Calculated properties

* Cs₂Li₂Ge [No. 164]: r2SCAN meta-GGA theoretical electronic band gap 0.00 eV
* NaCuAl₂O₄ [No. 164]: r2SCAN meta-GGA theoretical minimum direct band gap 3.09 eV
* K₂TlBi [No. 225]: r2SCAN+rVV10 G 12 GPa, tensile modulus 30 GPa
* LiBF₄ [No. 9]: r2SCAN, under hydrostatic pressure bulk modulus from hydrostatic compression 5 GPa